First-principles data

We ran r²SCAN on Al$_{9}$Cu$_{2}$ (space group P2$_{1}$/c, monoclinic) and found that its mean distance from the Cu site to its 9 nearest neighbours is 2.516 Å.

When CuNiY$_{2}$ (space group P2$_{1}$/m, monoclinic) is calculated with r²SCAN, the mean distance from the Cu site to its 9 nearest neighbours is 2.857 Å.